IrP2 (P21/c), Sb substituting for P (site 2 of 2), 6.25% Sb by r2SCAN meta-GGA → computed width of the largest electronic gap close to EF 0.578 eV, computed E_LUMO − E_HOMO 0.578 eV; vs experiment: undoped IrP2 (P21/c): optical gap 1.1 eV (298 K)
tetragonal Mn2RhAuSb2 (P-4m2) by DFT (PBEsol) (remark: doubtful: the cell and its end members may not have kept one structure) → mixing energy relative to MnRhSb and MnAuSb in the F-43m structure -47.19 meV/atom